{"formula": "(11-20)-oriented hexagonal TaN surface", "sg": "P-6m2", "case": "8.7 Å slab", "xc": "GGA-PBE", "D(E) averaged from about 0.2 eV below to about 0.2 eV above EF [states/eV per atom]": 0.532}
{"formula": "rhombohedral Ti2Te2P", "sg": "R-3m", "case": "two-dimensional structure, layer number N = 1", "xc": "LDA (VWN)", "D(E) averaged from about 0.2 eV below to about 0.2 eV above EF [states/eV per atom]": 0.485}
{"formula": "(010)-oriented orthorhombic IrNiSi2 surface", "sg": "Pmc21", "case": "6.0 Å slab", "xc": "r²SCAN", "D(E) averaged from about 0.2 eV below to about 0.2 eV above EF [states/eV per atom]": 0.590}
{"formula": "CoB", "case": "(100) film, about 8 Å thick, with Ni for the outermost Co", "xc": "GGA-PBE", "D(E) averaged from about 0.2 eV below to about 0.2 eV above EF [states/eV per atom]": 0.446}
{"formula": "Ta2NbSi6", "sg": "C222", "case": "(001) surface, 19.8 Å film", "xc": "r²SCAN+rVV10", "D(E) averaged from about 0.2 eV below to about 0.2 eV above EF [states/eV per atom]": 0.544}
{"formula": "WMoGe2Si2", "sg": "Cm", "case": "(010) surface, 6.6 Å film", "xc": "GGA-PBE", "D(E) averaged from about 0.2 eV below to about 0.2 eV above EF [states/eV per atom]": 0.773}
{"formula": "(100)-oriented D022-TiGa3 surface", "case": "3.8 Å slab", "xc": "r²SCAN", "remark": "doubtful", "D(E) averaged from about 0.2 eV below to about 0.2 eV above EF [states/eV per atom]": 0.599}
{"formula": "(10-10)-oriented trigonal CoNi2Si6 surface", "sg": "P-3m1", "case": "6.5 Å slab", "xc": "GGA-PBE", "D(E) averaged from about 0.2 eV below to about 0.2 eV above EF [states/eV per atom]": 0.515}